Calculated properties

Crystal; Space group; Method; Hydrogenic donor ionization energy ED [meV]; Effective donor Bohr radius aD [Å]; Static dielectric constant for point-charge screening
MgZn4S5; P3m1; r²SCAN; 48.9; 18.2; 8.1
tetragonal sodium thiophosphate; P-421c; r²SCAN; 142.7; 5.8; 9.6